compound	space group	system	theory	remark	result	experiment
diamond cubic Si	Fd-3m	interstitial Mn, in its lowest form at each charge	HSE06	-	E(0/1+) - E_VBM 0.97 eV; d(ET − EV)/dp, +1/0 level -23 meV/GPa; rate of change with pressure of EC − ET for the (+1/0) level 5 meV/GPa	Si (Fd-3m): defect level above the valence band = 0.75 eV (for Mn, donor (0/+), interstitial)
single gas-phase pair of neutral Cl and Sb atoms	-	zero of energy at infinitely separated atoms, lowest electronic state obtained	scalar-relativistic CCSD(T)	not checked against measurements	potential energy of interaction with the atoms 0.4 Å apart 2901.4 eV; potential energy of interaction with the atoms 0.45 Å apart 2108.2 eV; potential energy of interaction with the atoms 0.5 Å apart 1576.7 eV; potential energy of interaction with the atoms 0.6 Å apart 937.2 eV; potential energy of interaction with the atoms 0.7 Å apart 557.9 eV; potential energy of interaction with the atoms 0.8 Å apart 342.0 eV	-